First-principles data

r2SCAN meta-GGA gives orthorhombic V$_2$Ni$_3$PtSi$_6$ (space group Fmm2) a mean distance from Pt to its 8 nearest neighbours of 2.478 Å.